Calculated properties

Compound, Space group, Case, Functional, Remark, Result
Ge2SnSiO8, Pmmm, -, DFT-PBE, doubtful: it includes the strain energy of another functional's geometry, formation energy -1.75 eV/atom
MgZnO2, R-3m, "neutral V_Mg defect, periodic cell with 28 atoms", DFT-PBE, -, largest spin moment on one atom 0.192 μB
Pt2Pd2GeSi3, Pm, -, PET-OMAD-S (machine-learned potential), -, shear modulus (Hill average) 61.93 GPa; Young's modulus (Hill average) 165.2 GPa; Poisson's ratio (Hill average) 0.334
MnP, -, "(100) film, about 8 Å thick, with As for the outermost P", DFT-PBEsol, -, work function 4.72 eV
Al2TeSe, P-6m2, -, DFT (LDA), -, mean electron effective mass 0.43 m_e
TiTaRu2, P4/mmm, "neutral Ru_Ta defect, supercell size: 32 atoms, reference: pure elements", PET-OMAD-S (machine-learned potential), -, formation energy 0.52 eV
SrPbZrRuO6, I-4, -, revTPSS, -, density of states within about 0.4 eV of the Fermi level 0.267 states/eV per atom; spin polarisation near the Fermi level -76.70 %; largest spin moment on one atom 1.409 μB
Sn4GeS5Se5, P3m1, -, PBE+D3(BJ), -, lattice constant a 3.705 Å; lattice constant c 29.35 Å